| Formula | Space group | Case | Theory | Remark | Result |
|---|---|---|---|---|---|
| spinel tritin tetranitride | Fd-3m, No. 227 | Si replacing N | HSE06 | further charges may be stable | triple donor level (3+/2+) above E_v 1.57 eV; triple donor level (3+/2+) below E_c 0.07 eV; double donor level (2+/+) above E_v 1.60 eV; double donor level (2+/+) below E_c 0.03 eV; donor level (+/0) above E_v 1.64 eV; donor level (+/0) below E_c 0.00 eV |
| hexagonal BaAl(BO3)F2 (barium aluminum borate difluoride) | P-62c, No. 190 | Ba vacancy | r2SCAN with HSE06 band edges | - | E_ZPL (electron capture, initial charge -1) 6.03 eV; Franck–Condon relaxation energy on electron trapping by the -1 charge state 1.61 eV; average phonon energy for electron capture in charge state -1 94 meV; lower limit of the Huang-Rhys parameter for electron capture at q = -1 17.2; classical NMP barrier (e⁻ capture, initial charge state -1) 3.02 eV; emission maximum assuming radiative electron capture by a center of charge -1 4.41 eV |
| (101) T-lanthanum copper oxide surface | I4/mmm, No. 139 | O termination above La and, on the other side, CuO termination above O | r2SCAN | - | mean specific surface energy 0.96 J m⁻²; depth of empty surface states below the conduction band minimum 0.72 eV; average of the principal surface stresses (mean of both faces, tension positive) 1.1 N/m |
| t-lanthanum orthovanadate | - | O interstitial, at the chemical potential limit most favorable to the defect | r2SCAN with HSE06 band edges | - | formation energy (charge +4, Fermi level at VBM) 1.34 eV; formation energy (charge +3, Fermi level at VBM) 0.64 eV; formation energy (charge +1, Fermi level at VBM) 1.16 eV; formation energy (charge 0, Fermi level at VBM) 2.10 eV; formation energy (charge -1, Fermi level at VBM) 5.50 eV; formation energy (charge -2, Fermi level at VBM) 8.82 eV |
| AgMoO2(PO4) | P21/c | (001) surface, ending in Ag (out of AgO2) over half a plane of O, O, 2 O (out of AgO2) and AgMo2OP, from the bulk band edges | r2SCAN | - | E_vac − E_CBM 4.48 eV |
| BaAlNbO5 | C2/c | N on O's site, site 4e at 0 0.06 0.25 | r2SCAN with HSE06 band edges | - | triple donor level (3+/2+) above E_v 1.55 eV; triple donor level (3+/2+) below E_c 2.93 eV |
| (110) monoclinic SrGe2F6 surface | C2/m, No. 12 | F termination above Sr, from the bulk band edges | HSE06 | - | E_vac − E_CBM 1.21 eV |
| CsBC3ClF9 | P213 | neutral B vacancy, B-rich | r2SCAN | - | unrelaxed E_form 7.75 eV; ΔM_tot 1 μ_B |
| CuGeAsS | R3m | S on As's site, in the growth that favours it most | r2SCAN with HSE06 band edges | further charges may be stable | formation energy (charge +1, Fermi level at VBM) 0.91 eV; formation energy (charge -1, Fermi level at VBM) 2.04 eV |
| cubic Cu6SnWSe8 (copper tin tungsten selenide) | F-43m, No. 216 | Nb replacing W, at the chemical potential limit most favorable to the defect | r2SCAN with HSE06 band edges | - | formation energy (charge 0, Fermi level at VBM) 0.80 eV; formation energy (charge -1, Fermi level at VBM) 0.97 eV |
| monoclinic Bi2O2Se (bismuth oxyselenide) | C2/c, No. 15 | (11-1) facet, Se termination above BiO, from the bulk band edges | HSE06 | - | E_vac − E_CBM 3.65 eV |
| (110) monoclinic BaGe2F6 surface | C2/c, No. 15 | half a layer of F termination above GeF, from the bulk band edges | HSE06 | - | E_vac − E_CBM 1.27 eV |
| Sc5Ge3S | P63/mcm | (11-22) surface, ending in Ge over 2 Sc | r2SCAN | - | γ_surf 1.17 J m⁻² |
| orthorhombic SrIn2S4 (strontium thioindate) | Fddd, No. 70 | In interstitial, at the chemical potential limit most favorable to the defect | r2SCAN+rVV10 with HSE06 band edges | further charges may be stable | formation energy (charge +3, Fermi level at VBM) -2.75 eV; formation energy (charge +2, Fermi level at VBM) -1.93 eV; formation energy (charge +1, Fermi level at VBM) -1.10 eV; formation energy (charge 0, Fermi level at VBM) 2.07 eV |
| monoclinic hafnium dioxide | - | F replacing O neighboring Nb replacing Hf | HSE06 | some electrons of F_O–Nb_Hf(-3) may be the host's own; shallow levels aren't counted | lower limit of the stable charge-state range -3 e |
| AlN (aluminium nitride) | - | Ge replacing Al neighboring Ge replacing Al | PBE0 | - | transition level (2+/0) above E_v 4.51 eV |